Within DFT-LDA, GeSi13 (Cm) (at 1 GPa) is found to have a volume per atom of 19.5 Å³/atom.
rhombohedral ZrSc8C6 (R-3) (at 1.5 GPa) was studied in DFT (r2SCAN), where its volume per atom equals 16.1 Å³/atom.
Fe3Al (Fm-3m) (-2.4% uniaxial strain along [111]) was studied in DFT-LDA (remark: doubtful), where its volume per atom equals 10.4 Å³/atom.
monoclinic ordered Hf0.5Ti0.5GeO4 (C2/m) was studied in DFT (PBEsol), where its volume per atom equals 10.4 Å³/atom.
Within DFT (PBEsol), cubic MnKRbF6 (F-43m) (parallel magnetic moments) is found to have a volume per atom of 16.0 Å³/atom.
Within PET-OMat-S (machine-learned potential), orthorhombic ordered Ba2.5Sr1.5CaZn (Imm2) is found to have a volume per atom of 47.9 Å³/atom.
cubic Zn7Ru (Fm-3m) (under uniaxial strain of -2% in the [001] direction) was studied in PET-MAD-S 1.6 (machine-learned potential), where its volume per atom equals 13.7 Å³/atom.
orthorhombic PtPdRb2O4 (Amm2) (ε_biax = +2.4% in the (100) plane) was studied in DFT-LDA, where its volume per atom equals 20.4 Å³/atom.